First-principles data

According to r²SCAN+U, MnB2O4 (C2/c) has a ρ_calc of 3.95 g/cm^3.

According to r²SCAN+rVV10, silver tungsten sulfide (Ag₂WS₄) (I4̄2m) has a ρ_calc of 5.23 g/cm^3, a formation energy with respect to competing phases of 106 meV atom⁻¹ and a cohesive energy Ec of 4.21 eV per atom.

At the r2SCAN meta-GGA level, calcium carbide-III shows a ρ_calc of 2.20 g/cm^3, a formation energy with respect to competing phases of -28 meV atom⁻¹ and a cohesive energy Ec of 5.91 eV per atom. As measured, it has a density of 2.17 g/cm³ (III, X-ray density).

According to r²SCAN+U, Li2CrMoO4 (Imma) has a ρ_calc of 4.93 g/cm^3.

According to r2SCAN meta-GGA, Y₂ScRhSe₆ (P2₁/c) has a ρ_calc of 5.83 g/cm^3, a formation energy with respect to competing phases of 79 meV atom⁻¹ and a cohesive energy Ec of 4.93 eV per atom.

According to r2SCAN meta-GGA, B2 uranium arsenide has a ρ_calc of 11.71 g/cm^3, a formation energy with respect to competing phases of 259 meV atom⁻¹, a cohesive energy Ec of 5.11 eV per atom and a DOS at EF of 0.22 per eV per atom. In the lab, UAs (Fm-3m) shows a cohesive energy of 1046 kJ/mol, or 5.421 eV per atom (heats of formation). In the lab, UAs (face-centred cubic, Fm-3m) shows a density of 10.77 g/cm³.

According to r2SCAN meta-GGA, Na₂SiSe₃ (C2) has a ρ_calc of 3.24 g/cm^3 and a cohesive energy Ec of 3.37 eV per atom.

At the DFT (PBEsol) level, FeAsSe (P21/c) shows a ρ_calc of 7.61 g/cm^3. As measured, it has a density of 7.24 g/cm³ (arsenopyrite type, 298 K, X-ray density).

At the r2SCAN meta-GGA level, CaZnGe (P6₃/mmc) shows a ρ_calc of 4.56 g/cm^3, a formation energy with respect to competing phases of -71 meV atom⁻¹, a cohesive energy Ec of 3.10 eV per atom and a DOS at EF of 0.10 per eV per atom.

According to r²SCAN+rVV10, CaNi₂P₂ (I4/mmm) has a ρ_calc of 5.22 g/cm^3, a cohesive energy Ec of 4.77 eV per atom and a DOS at EF of 0.40 per eV per atom.

According to DFT (PBE), hexagonal BaVSe₃ (P6₃/mmc) has a ρ_calc of 5.55 g/cm^3, a formation energy with respect to competing phases of 45 meV atom⁻¹, a cohesive energy Ec of 4.24 eV per atom and a DOS at EF of 0.76 per eV per atom.

According to r2SCAN meta-GGA, RbMoReAs₂ (Amm2) has a ρ_calc of 5.98 g/cm^3, a formation energy with respect to competing phases of -25 meV atom⁻¹ and a cohesive energy Ec of 4.32 eV per atom.

At the r2SCAN meta-GGA level, Mg₃CrN₄ (I4̄2m) shows a ρ_calc of 3.13 g/cm^3, a formation energy with respect to competing phases of 40 meV atom⁻¹ and a cohesive energy Ec of 4.31 eV per atom.

According to r²SCAN+U+rVV10, FeMoO₄Br (Cm) has a ρ_calc of 4.12 g/cm^3 and a formation energy with respect to competing phases of 80 meV atom⁻¹.

According to r2SCAN meta-GGA, BaAgP (P63/mmc) has a ρ_calc of 5.84 g/cm^3, a formation energy with respect to competing phases of -64 meV atom⁻¹ and a cohesive energy Ec of 3.65 eV per atom.

At the r2SCAN meta-GGA level, LuPa₂Sc₂Pt₅ (P2₁/m) shows a ρ_calc of 13.72 g/cm^3, a formation energy with respect to competing phases of -1 meV atom⁻¹, a cohesive energy Ec of 6.58 eV per atom and a DOS at EF of 0.84 per eV per atom.

According to r2SCAN meta-GGA, LaMoN₃ (R3̄c) (no spin) has a ρ_calc of 7.28 g/cm^3, a cohesive energy Ec of 5.81 eV per atom and a DOS at EF of 0.23 per eV per atom.

At the r²SCAN+U+rVV10 level, MnTcOBr₄ (P2/m) shows a ρ_calc of 4.81 g/cm^3, a formation energy with respect to competing phases of 64 meV atom⁻¹ and a DOS at EF of 0.18 per eV per atom.

At the r²SCAN+U level, LiCrCl2F (C2/c) shows a ρ_calc of 2.71 g/cm^3 and a formation energy with respect to competing phases of 102 meV atom⁻¹.

At the r²SCAN+rVV10 level, RaMn₂As₂ (I4/mmm) shows a ρ_calc of 6.75 g/cm^3, a formation energy with respect to competing phases of -195 meV atom⁻¹ and a cohesive energy Ec of 3.90 eV per atom.

At the r2SCAN meta-GGA level, Na2Ti3Cl8 (R3m) shows a ρ_calc of 2.76 g/cm^3, a formation energy with respect to competing phases of 43 meV atom⁻¹ and a cohesive energy Ec of 3.90 eV per atom.

At the r2SCAN meta-GGA level, BaNiGe (Pnma) shows a ρ_calc of 5.90 g/cm^3, a formation energy with respect to competing phases of -40 meV atom⁻¹, a cohesive energy Ec of 4.07 eV per atom and a DOS at EF of 0.65 per eV per atom.

At the r2SCAN meta-GGA level, M'-LuTaO4 (P2/c) shows a ρ_calc of 9.73 g/cm^3 and a cohesive energy Ec of 7.43 eV per atom. When LuTaO4 (phase not stated) is measured, the density is 9.75 g/cm³.

At the r²SCAN+U level, LiGa₂SbO₆ (P1) shows a ρ_calc of 5.51 g/cm^3 and a formation energy with respect to competing phases of 68 meV atom⁻¹.

According to r2SCAN meta-GGA, manganese(II) bromide (MnBr₂) (P3̄1m) has a ρ_calc of 4.60 g/cm^3, a formation energy with respect to competing phases of 53 meV atom⁻¹ and a cohesive energy Ec of 3.15 eV per atom. Experimentally, MnBr2 (P-3m1) has a cohesive energy of 3.09 eV per atom (heats of formation). Experimentally, MnBr2 (hexagonal, P-3m1) has a density of 4.38 g/cm³.

At the r²SCAN+rVV10 level, CaSn3Se4 (Pm-3m) shows a ρ_calc of 5.53 g/cm^3, a formation energy with respect to competing phases of 28 meV atom⁻¹, a cohesive energy Ec of 3.82 eV per atom and a DOS at EF of 0.01 per eV per atom.

At the r²SCAN+rVV10 level, CsNaZrO₃ (Cmcm) shows a ρ_calc of 4.73 g/cm^3, a formation energy with respect to competing phases of 34 meV atom⁻¹ and a cohesive energy Ec of 5.49 eV per atom.

At the DFT (PBE) level, Sr₂BiScO₆ (P2₁/c) shows a ρ_calc of 6.14 g/cm^3, a formation energy with respect to competing phases of -48 meV atom⁻¹ and a cohesive energy Ec of 5.28 eV per atom.

At the r²SCAN+U level, LiMgFeF₆ (Cmm2) shows a ρ_calc of 3.41 g/cm^3 and a formation energy with respect to competing phases of 25 meV atom⁻¹.

At the r2SCAN meta-GGA level, EuCo₂Si₂ (I4/mmm) shows a ρ_calc of 7.09 g/cm^3, a formation energy with respect to competing phases of -75 meV atom⁻¹, a cohesive energy Ec of 4.77 eV per atom and a DOS at EF of 0.68 per eV per atom.

At the r2SCAN meta-GGA level, Nb₃Co (Pm3̄n) shows a ρ_calc of 8.61 g/cm^3, a formation energy with respect to competing phases of 58 meV atom⁻¹ and a cohesive energy Ec of 6.02 eV per atom.

According to r²SCAN+U+rVV10, Co2IBr2Cl (P2221) has a ρ_calc of 4.08 g/cm^3 and a formation energy with respect to competing phases of 49 meV atom⁻¹.